Task: estimate the HSE06 on r2SCAN geometries result for an In atom (bonded to 6 O; to 5 O without the defect; 2.81 Å from the defect) at an O vacancy (charge +2; the missing O was bonded to 3 In and 1 Ga; nearest metals Ga at 2.1 Å, In at 2.3 Å, In at 2.4 Å, In at 2.8 Å and Zn at 2.9 Å) in amorphous In-Ga-Zn oxide (In:Ga:Zn = 3:2:1) (remark: such values missed their lab check, which had only other elements; a learned potential made the glass; includes a lasting rearrangement of the glass).
Answer: C_Q(¹¹⁵In) 171 MHz

Q: What does PBE0-D3(BJ)//ωB97X-D3(BJ) give for the ionizing collision of an electron with a free CoOCl₂ molecule producing CoCl₂ + O⁺ + 2e (remark: not checked against measurements)?
A: The thermochemical onset at 0 K is 15.50 eV.

Q: What does BEEF-vdW on rev-vdW-DF2 geometries give for an ordered monolayer of the phosphonic acid C8H19O3P (R-PO(OH)2 → RPO3H* + ½ H2, R = octyl) on pristine (110) facet of W (remark: not checked against measurements; a small difference, which magnifies errors)?
A: The differential reaction energy per molecule from 3.54 to 4.04 molecules/nm² (negative = favorable) is -2.3 eV and the differential reaction energy per molecule from 4.04 to 4.72 molecules/nm² (negative = favorable) is -3.2 eV.

Task: estimate the rev-vdW-DF2//r2SCAN+rVV10 result for a full inhibitor layer of aniline (bound by aniline + Cl* → C6H6N* + HCl) on (101) surface of α-cristobalite SiO₂ with an areal chlorine density of 4.9 nm⁻² (grafting density 4.9 molecules/nm², 1.63 nm² simulation cell) (remark: r2SCAN+rVV10 missed its lab check on layers' densities and losses; this layer may not form).
Answer: mean energy of reaction per molecule -0.02 eV and adsorption reaction energy of the weakest-bound molecule in the layer (negative = exothermic) -0.09 eV

Q: What does scalar-relativistic Hartree-Fock give for a pair of neutral Be and P atoms in vacuum (pair energy minus the sum of the isolated-atom energies, lowest state found) (remark: not checked against measurements)?
A: The energy relative to the separated atoms at R = 1.3 Å is 7.527 eV, the energy relative to the separated atoms at R = 1.4 Å is 4.803 eV, the energy relative to the separated atoms at R = 1.5 Å is 2.753 eV, the energy relative to the separated atoms at R = 1.6 Å is 1.235 eV and the energy relative to the separated atoms at R = 1.8 Å is -0.503 eV.

Q: What does ωB97M(2)//PBE0-D3(BJ) give for the gas-phase reaction [Mg(nPr)2]2 → 2 Mg(nPr)2 (remark: not checked against measurements)?
A: The enthalpy of dissociation at 298 K is 110.5 kJ/mol.

Q: What does r2SCAN+rVV10 give for rock-salt Ga₀.₇₅Sc₀.₂₅N doped with 12.5 at.% Lu (cation basis) (fully relaxed, single Ga₃₀Sc₁₂Lu₆N₄₈ SQS) (remark: not checked against measurements)?
A: The a is 4.369 Å.

Q: What does rev-vdW-DF2 give for CHCHCHCH on the (110) surface of molybdenum?
A: The minimum adsorbate–surface C–Mo distance is 2.19 Å, the minimum adsorbate–surface H–Mo distance is 2.09 Å, the maximum C-H bond length within the adsorbate is 1.14 Å and the maximum C-C bond length within the adsorbate is 1.47 Å.

Q: What does B3LYP-D4/C-PCM with no outer waters give for [Co(SO₄)(H₂O)₅]⁺(aq) (octahedral, singlet, ligand bound by 1 sulfuryl O; ligand, in any protonation state: sulfate)?
A: The harmonic frequency of the highest-energy normal mode is 3767 cm⁻¹.

Task: estimate the HSE result for a copper substitutional (CuC) in diamond (C) (charge -2, spin 1/2, about Cs symmetry, nucleus: C with 4 C at 1.49 to 1.56 Å, 2.6 Å from the atom with the most spin, mean of 3 alike).
Answer: principal ¹³C hyperfine coupling constant of smallest magnitude -13.4 MHz, intermediate-magnitude principal value of the ¹³C hyperfine tensor -14.9 MHz, principal ¹³C hyperfine coupling constant of largest magnitude -15.6 MHz and core-polarization correction to the ¹³C Fermi-contact hyperfine coupling 1.73 MHz

Task: estimate the PBEsol + transition-state theory with r2SCAN vibrations result for substitutional Ca on the Si sublattice paired with a single Si vacancy in CaSi₂ (No. 166) (remark: the same calculation in r2SCAN missed its lab check on diffusion in compounds; a lower path may exist).
Answer: log10 D_defect (cm²/s) at 300 °C, in-plane (⊥ c) -21.8

Q: What does r²SCAN give for a self-supporting film (orientation (0001), thickness 1.75 nm) of MoP (No. 187) (11 atomic layers, Mo-terminated on both sides, T = 300 K, transport along [11-20], projected onto atomic spheres)?
A: The proportion of the total ballistic conductance G_bal in atomic plane 1 from the top (a plane of molybdenum) is 17.2 %, the proportion of the total ballistic conductance G_bal in atomic plane 2 from the top (a plane of phosphorus) is 0.7 %, the proportion of the total ballistic conductance G_bal in atomic plane 3 from the top (a plane of molybdenum) is 17.9 %, the proportion of the total ballistic conductance G_bal in atomic plane 4 from the top (a plane of phosphorus) is 1.0 %, the proportion of the total ballistic conductance G_bal in atomic plane 5 from the top (a plane of molybdenum) is 12.8 % and the proportion of the total ballistic conductance G_bal in atomic plane 6 from the top (a plane of phosphorus) is 1.1 %.

Q: What does LDA give for polar orthorhombic (Pca21) ZrO2 with Sc on 12.5% of the cation sites and F on 6.25% of the anion sites (stress-free, one quasi-random Zr28Sc4O60F4 cell) (remark: not checked against measurements)?
A: The orientationally averaged ε∞ is 5.29.

Task: estimate the B2GP-PLYP-D3(BJ)//ωB97X-D3(BJ) result for gaseous Se(NH2)(NEtMe) (name: amido(ethylmethylamido)selenium) (remark: not checked against measurements).
Answer: vertical IE 8.42 eV

Q: What does r2SCAN-D4/SMD//B3LYP-D4 with no outer waters give for the aqueous-phase ligand exchange [Cu(H₂O)₆]²⁺ + C₆H₅O⁻ → [Cu(C₆H₅O)(H₂O)₅]⁺ + H₂O (ligand, in any protonation state: phenolate) (remark: the same calculation in ωB97M-V/SMD missed its lab check; the method's mean absolute error on like measurements is 8.8 log units)?
A: The log10 of the stability constant at 25 °C is 14.4.

Task: estimate the r2SCAN ΔSCF on r2SCAN+rVV10 geometries result for a C atom (bonded to 2 F, and to O and Mg of the surface) of intact adsorbed CF2 on bare (100) face of MgO (θ = 0.71 nm⁻²) (remark: its lab check passed, but had no case like this; at best metastable, as a reacted form is lower).
Answer: C 1s XPS binding energy referred to the vacuum level of the surface before adsorption and calibrated to a single measured peak 293.03 eV